NiSi(010) without adsorbates, in the Pnma convention that takes b as the shortest axis, reaction C5H14NSi* → CH2* + C4H12NSi* at a full inhibitor layer of (dimethylamino)trimethylsilane (bound by SiMe3(NMe2) → SiC5H14N* + ½ H2; 0.9 per nm²), lateral cell area: 1.13 nm² by RPBE//r²SCAN+rVV10 (remark: r2SCAN+rVV10 missed its lab check on layers' densities and losses; the products may lie far above their lowest places; the slab has a lower form) → ΔE_rxn (adsorbed products) 1.18 eV
clean (100)-oriented TiN surface, reaction [C6H6N]* + ZrCl4 → Cl* + [C6H6N]ZrCl3 at a full inhibitor layer of aniline (bound by aniline → C6H6N* + ½ H2; 4.5 per nm²), lateral cell area: 1.78 nm² by optB88-vdW//r²SCAN+rVV10 (remark: not checked against measurements) → ΔE_rxn (separated reactants → separated products) 0.92 eV
clean (111) facet of Cu, reaction Ru(EtCp)2 → C14H17Ru* + H* (by C-H scission; Ru(EtCp)2 = bis(ethylcyclopentadienyl)ruthenium) at a full inhibitor layer of p-toluidine (bound by toluidine → C7H8N* + ½ H2; 4.0 per nm²), less one molecule per cell,, lateral cell area: 1.48 nm² by r²SCAN+rVV10 (remark: not checked against measurements; an unconfirmed saddle; the inhibitors move aside, over an unknown barrier) → ETS − E(separated reactants) 0.45 eV, Ea from the adsorbed state 1.27 eV, ETS(inhibited) − ETS(uninhibited), each at its best site 0.49 eV
4H-SiC(0001), with one OH on each top Si atom, reaction O-H* + Ru(dmbd)(CO)3 → O-Ru(CO)3(dmbd·H)* (Ru(dmbd)(CO)3 = tricarbonyl(2,3-dimethylbutadiene)ruthenium), 0.98 nm² cell, gas at 10 Pa by transition-state theory on HSE06-D3(BJ)//r²SCAN+rVV10 (remark: r2SCAN+rVV10 missed its lab check on sticking probabilities; on the hexagonally stacked one of this polytype's two terraces; with estimated vibrations) → base-10 logarithm of the unimolecular rate constant from the adsorbed state in s⁻¹ at 250 °C -9.3
clean (110) facet of W, reaction [C6H6N]* + Si2Cl6 → Cl* + [C6H6N]Si(SiCl3)Cl2* at a full inhibitor layer of aniline (bound by aniline → C6H6N* + ½ H2; 2.7 per nm²), lateral cell area: 1.48 nm² by r²SCAN+rVV10 (remark: not checked against measurements) → ΔE, separated reactants → adsorbed products -1.05 eV
(0001) facet of hexagonal La2O3 bearing 10.0 hydroxyl (OH) groups per square nanometer, reaction O-H* + Ru(dmbd)(CO)3 → O-Ru(CO)3(dmbd·H)* (Ru(dmbd)(CO)3 = tricarbonyl(2,3-dimethylbutadiene)ruthenium), lateral cell area: 1.20 nm² by HSE06-D3(BJ)//r²SCAN+rVV10 (remark: r2SCAN+rVV10 missed its lab check on barriers; a lower path may exist; other bonds change too; the slab has a lower form; the surface has many forms, and lower ones may exist) → Ea from the adsorbed state 1.80 eV, ETS − E(separated reactants) 0.77 eV
aminated monoclinic HfO2(001), with 3.8 bridging NH2 and 3.8 bridging OH per nm², reaction [C6H6N]* + MoO2Cl2 → Cl* + [C6H6N]MoO2Cl at a full inhibitor layer of aniline (bound by aniline + NH2* → C6H6N* + NH3; 3.8 per nm²), less one molecule per cell,, 1.06 nm² cell, gas at 10 Pa by transition-state theory on ωB97M-V//r²SCAN+rVV10 (remark: not checked against measurements; in the adsorbed product the ligand only bridges to the surface; no saddle was found; the products lie above the transition state; the slab has a lower form; with estimated vibrations) → lg(r_net / s⁻¹) per site, competing pathways excluded, T = 250 °C -2.2, lg(r_net / s⁻¹) per site, competing pathways excluded, T = 400 °C 0.7, lg(r_net / s⁻¹) per site, competing pathways excluded, T = 550 °C 1.5
OH-terminated amorphous SiO2 (4.1 OH nm⁻²), reaction O-[C3H9Si]* + GaMe3 → O-GaMe2* + [C3H9Si]Me (GaMe3 = trimethylgallium) at a full inhibitor layer of (dimethylamino)trimethylsilane (bound by SiMe3(NMe2) + H* → SiC3H9* + C2H7N; 2.8 per nm²), lateral cell area: 1.45 nm² by optB88-vdW//r²SCAN+rVV10 (remark: not checked against measurements; one patch of a glass that a learned potential made; the slab has a lower form) → ETS − E(separated reactants) 1.58 eV, Ea from the adsorbed state 2.26 eV, ΔE, separated reactants → adsorbed products -0.17 eV, ΔE_rxn (separated reactants → separated products) 0.38 eV
clean (110)-oriented NiAl surface, bis(ethylcyclopentadienyl)ruthenium adsorbed on a full inhibitor layer of aniline (bound by aniline → C6H6N* + ½ H2; 4.3 per nm²), lateral cell area: 0.92 nm² by rev-vdW-DF2//r²SCAN+rVV10 (remark: not checked against measurements) → ΔE_ads for the molecularly adsorbed state (negative = stable) -0.69 eV
amorphous MoO3 surface bearing 4.1 OH groups per square nanometer, a model of the native oxide on Mo metal, bis(ethylcyclopentadienyl)ruthenium adsorbed on a full inhibitor layer of (dimethylamino)trimethylsilane (bound by SiMe3(NMe2) + H* → SiC3H9* + C2H7N; 2.7 per nm²), less one molecule per cell,, 10 Pa gas pressure, 1.46 nm² cell by transition-state theory on HSE06-D3(BJ)//r²SCAN+rVV10 (remark: not checked against measurements; one patch of a glass that a learned potential made; with estimated vibrations) → lg θeq for molecular adsorption at 250 °C, with no reactions considered -4.7
OH-terminated amorphous MoO3 (4.1 groups/nm², a model for natively oxidized Mo) relative to OH-terminated amorphous SiO2 (4.1 groups/nm²), initial uptake of bis(cyclopentadienyl)dihydridomolybdenum with no inhibitor, precursor pressure of 10 Pa by transition-state theory on HSE06-D3(BJ)//r²SCAN+rVV10 (no better than guessing on published processes) (remark: r2SCAN+rVV10 missed its lab check on sticking probabilities; first steps on ideal surfaces, not a film's selectivity; one patch of a glass that a learned potential made; the limits are for a further step that takes 1 s or no time; the slab has a lower form; this approach missed its lab check on selectivity; uptake on SiO2 may be too high; uptake on oxidised Mo is rough) → lower bound on log10 of the oxidized Mo:SiO2 uptake-rate ratio at 350 °C -5.1
GaN(0001) with 3/4 ML OH and 1/4 ML H2O on the top-layer Ga atoms, full inhibitor layer of aniline (bound by aniline + OH* → C6H6N* + H2O), lateral cell area 1.05 nm², 2.9 molecules per square nanometre by rev-vdW-DF2//r²SCAN+rVV10 (remark: r2SCAN+rVV10 missed its lab check on layers' densities and losses; sensitive to the site; some protons have moved; the slab has a lower form; this layer may not form) → mean per-molecule reaction energy (ΔE) 0.12 eV
amorphous Al2O3 with 7.2 OH per nm², reaction [C7H5O2]* + MoCl5 → Cl* + [C7H5O2]MoCl4* at a full inhibitor layer of benzoic acid (bound by PhCOOH + OH* → C7H5O2* + H2O; 4.5 per nm²), 1.11 nm² cell, gas at 10 Pa by transition-state theory on optB88-vdW//r²SCAN+rVV10 (remark: not checked against measurements; from a constrained structure, not a true saddle; one patch of a glass that a learned potential made; the slab has a lower form; with estimated vibrations) → Arrhenius activation energy referenced to the adsorbed state at 400 °C 3.91 eV, base-10 logarithm of the unimolecular rate constant from the adsorbed state in s⁻¹ at 400 °C -18.9, log10 of the reaction probability per surface collision at 400 °C -31.4
disordered RuO2 layer on Ru(0001), with 3.8 OH per nm² (a model of ruthenium's native oxide), inhibitor layer of 3-hexyne (bound by hexyne → C6H10*), 1.57 nm² cell by optB88-vdW//r²SCAN+rVV10 (remark: r2SCAN+rVV10 missed its lab check on layers' densities and losses; its electronic state is in doubt; one more molecule would fit; one patch of a glass that a learned potential made) → reaction energy per molecule for raising the grafting density from 0 to 0.6 nm⁻² -3.19 eV
bare Ru(0001), H2O adsorbed on a full inhibitor layer of benzenethiol (bound by PhSH → C6H5S* + ½ H2; 1.9 per nm²), 1.57 nm² cell, gas at 10 Pa by transition-state theory on optB88-vdW//r²SCAN+rVV10 (remark: r2SCAN+rVV10 missed its lab check on layers' densities and losses) → lg θeq for molecular adsorption at 250 °C, with no reactions considered -7.2
uncovered cubic TaN(100) in a distorted form, reaction Hacac → acac* + H* (by O-H scission, with the H going to the surface's N; Hacac = acetylacetone (enol)), lateral cell area: 1.54 nm² by rev-vdW-DF2//r²SCAN+rVV10 (remark: not checked against measurements; a structure isn't fully relaxed; its electronic state is in doubt; the ideal slab's distortion is peculiar to this cell) → ΔE, separated reactants → adsorbed products -2.97 eV
Mo(110) with a (2×1) array of threefold-coordinated O adatoms at a coverage of 0.5 ML, reaction [C4H9S]* + Ru(EtCp)2 → EtCp* + [C4H9S]Ru(EtCp) (Ru(EtCp)2 = bis(ethylcyclopentadienyl)ruthenium) at a full inhibitor layer of butanethiol (bound by BuSH → C4H9S* + ½ H2; 5.0 per nm²), 10 Pa gas pressure, 1.82 nm² cell by transition-state theory on r²SCAN+rVV10 (remark: not checked against measurements; no saddle was found; the products lie above the transition state; with estimated vibrations) → log10 of the reaction probability per surface collision at 250 °C -33.9
Si0.5Ge0.5(100)-(2×1), with one H on each dimer atom, reaction Si-H* + MoCl5 → Si-Cl* + MoHCl4, 1.22 nm² cell, gas at 10 Pa by transition-state theory on r²SCAN+rVV10 (remark: this method missed its lab check on sticking probabilities; one random arrangement of the alloy; the saddle may be that of another motion; with estimated vibrations) → base-10 logarithm of the Arrhenius A factor for reaction from the adsorbed precursor state in s⁻¹ at 250 °C 12.3, base-10 logarithm of the unimolecular rate constant from the adsorbed state in s⁻¹ at 250 °C 6.6
hydroxylated rutile SnO2(110), with 4.7 terminal OH and 4.7 bridging OH per nm², MoOCl4 adsorbed, lateral cell area: 1.29 nm² by r²SCAN+rVV10 (remark: a lower, reacted state exists; includes a surface proton's move; sensitive to the slab's thickness) → adsorption-induced change in cell dipole moment, positive with the positive end outward -0.92 e Å, zero-point energy (ZPE) contribution to the adsorption energy -0.03 eV, harmonic adsorption entropy at 250 °C and 1 bar -180 J/(mol K)
amorphous WO3 surface bearing 4.1 OH groups per square nanometer, a model of the native oxide on W metal, reaction O-H* + Mo(PhEt)2 → O-Mo(PhEt)(PhEt·H)* (Mo(PhEt)2 = bis(ethylbenzene)molybdenum), 10 Pa gas pressure, 1.46 nm² cell by transition-state theory on HSE06-D3(BJ)//r²SCAN+rVV10 (remark: r2SCAN+rVV10 missed its lab check on sticking probabilities; a lower path may exist; a spin crossing wasn't calculated; an electron probably moves on adsorption; its electronic state is in doubt; one patch of a glass that a learned potential made; the adsorbed molecule is an ion; the path was followed in a higher electronic state; with estimated vibrations) → base-10 logarithm of the unimolecular rate constant from the adsorbed state in s⁻¹ at 250 °C 3.1
uncovered WC(0001) terminated by W, tricarbonyl(2,3-dimethylbutadiene)ruthenium adsorbed, lateral cell area: 0.88 nm² by r²SCAN+rVV10 (remark: not checked against measurements) → ΔE_ads for the molecularly adsorbed state (negative = stable) -5.62 eV
Ge(100)-(2×1), with one H on each dimer atom, reaction Ge-H* + SiHCl3 → Ge-SiHCl2* + HCl, 1.28 nm² cell by rev-vdW-DF2//r²SCAN+rVV10 (remark: not checked against measurements) → ΔE, separated reactants → adsorbed products 0.19 eV, ΔE_rxn (separated reactants → separated products) 0.36 eV, desorption energy E_des of the gas-phase product 0.18 eV
β-Si3N4(0001) with 6.0 OH and 6.0 NH per nm², carrying the product of Ru(chd)(CO)3 → Ru(chd)(CO)2* + CO, H2 adsorbed, 1.50 nm² cell by transition-state theory on HSE06-D3(BJ)//r²SCAN+rVV10 (remark: not checked against measurements; the reference surface relaxed to a lower form; the slab has a lower form) → log10 of the rate coefficient for molecular desorption in s⁻¹ at 150 °C 12.9, log10 of the rate coefficient for molecular desorption in s⁻¹ at 250 °C 13.0, log10 of the rate coefficient for molecular desorption in s⁻¹ at 350 °C 12.9, log10 of the rate coefficient for molecular desorption in s⁻¹ at 450 °C 12.9
amorphous TiO2 with 4.1 OH per nm², carrying the product of O-H* + MoO2(acac)2 → O-MoO2(acac)* + Hacac, reaction MoO2(acac)* + H2 → (MoO2(acac)·H2)* (with its H-H bond parted), 1.46 nm² cell by r²SCAN+rVV10 (remark: one patch of a glass that a learned potential made; the precursor's own reaction is doubtful) → H-O distance at the transition state (a bond that the reaction forms, shorter of two) 1.27 Å, H-O distance at the transition state (a bond that the reaction forms, longer of two) 1.29 Å, H-H separation in the transition state, bond broken in the reaction 1.06 Å, lower bound on the imaginary frequency along the reaction coordinate at the transition state 1726 1/cm
amorphous Ta2O5 surface of 4.7 OH/nm² carrying the O-MoO2Br* product of the MoO2Br2 step O-H* + MoO2Br2 → O-MoO2Br* + HBr, reaction MoO2Br* + H2 → MoHO2* + HBr, 10 Pa gas pressure, 1.27 nm² cell by transition-state theory on r²SCAN+rVV10 (remark: not checked against measurements; one patch of a glass that a learned potential made; the adsorbed and transition states count from slightly different forms of the surface; the precursor's own reaction is doubtful; the slab has a lower form) → lg(r_net / s⁻¹) per site, competing pathways excluded, T = 150 °C -14.7, lg(r_net / s⁻¹) per site, competing pathways excluded, T = 250 °C -11.4, lg(r_net / s⁻¹) per site, competing pathways excluded, T = 350 °C -9.2, lg(r_net / s⁻¹) per site, competing pathways excluded, T = 450 °C -7.6
Si(100)-(2×1), with one H on each dimer atom, reaction Si-H* + Mo(NtBu)2(NMe2)2 → Si-(Mo(NtBu)2(NMe2)2·H)* (Mo(NtBu)2(NMe2)2 = bis(tert-butylimido)bis(dimethylamido)molybdenum), 2.36 nm² cell, gas at 10 Pa by transition-state theory on r²SCAN+rVV10 (remark: this method missed its lab check on sticking probabilities; the product can fall back, so it assumes a further step that takes 1 s; with estimated vibrations) → lg(r_net / s⁻¹) per site, competing pathways excluded, T = 150 °C -10.6, lg(r_net / s⁻¹) per site, competing pathways excluded, T = 250 °C -11.5, lg(r_net / s⁻¹) per site, competing pathways excluded, T = 350 °C -12.1, lg(r_net / s⁻¹) per site, competing pathways excluded, T = 450 °C -12.5